{"formula": "In substituting for Ge in plane 1 (site 2, 2 Ge and 2 Si neighbors) at the a-Ti0.50(Si,Ge)0.50/Si0.5Ge0.5 interface, sample 7", "xc": "PET-MAD (a learned potential, unrelaxed)", "segregation energy relative to the bulk [eV]": -0.172}
{"formula": "substitutional P on Si site 3 (1 Ge and 3 Si neighbours) in plane 5 of the a-Ti0.50(Si,Ge)0.50/Si0.5Ge0.5 contact (wide sample 3)", "xc": "PET-MAD (a learned potential, unrelaxed)", "segregation energy relative to the bulk [eV]": -0.194}